DFT results

r2SCAN+rVV10 on rescaled r2SCAN geometries gives the N–vacancy complex in hexagonal zirconium (P6_3/mmc) (N adjacent to 5 Zr) (remark: not checked against measurements; a site further from the vacancy may bind it more) a binding energy of interstitial nitrogen to the vacancy excluding ZPE (positive for attraction) of -0.55 eV and a trapping energy of interstitial nitrogen at the vacancy (positive if trapping is favourable, including r2SCAN zero-point energy) of -0.54 eV. rev-vdW-DF2 predicts that Rh–acac bond cleavage on Rh(211) (Rh(acac)(CO)* → Rh(CO)* + acac*) (acac: acetylacetonate) (remark: this method puts whole depositions too far uphill) has a reaction energy E_rxn, non-interacting separate adsorbates of -0.15 eV. rev-vdW-DF2 predicts that CH3O/Mo3Si(110) adlayer system with Si termination (supercell area of 1.35 nm²) (remark: not checked against measurements; the surface itself rearranges) has a coverage-dependent average formation energy per adsorbate, θ = 11.8 nm⁻², relative to CH4, H2O and H2 in the gas phase of 0.78 eV. DFT-r2SCAN gives cubic ruthenium aluminide (Pm-3m) (shear plane (110), shear direction [001], isotropic tension held at 2 GPa, remaining stresses relaxed, with the hydrostatically expanded crystal as the stress and strain reference) (remark: run without spin, though a magnetic state lies lower at the highest stress; past the first instability in r2SCAN) a d_min(Ru–Al) at peak stress (neighbor pairs of the unstrained lattice) of 2.45 Å, a maximum Ru–Al bond length at peak stress (bonds as defined in the unstrained crystal) of 2.97 Å, a shortest Ru–Ru bond length at peak stress among bonds present in the unstrained crystal of 2.97 Å, a max. Ru-Ru interatomic distance at max. stress (zero-strain neighbor list) of 3.09 Å, a shortest Al–Al bond length at peak stress among bonds present in the unstrained crystal of 2.97 Å and a max. Al-Al interatomic distance at max. stress (zero-strain neighbor list) of 3.09 Å.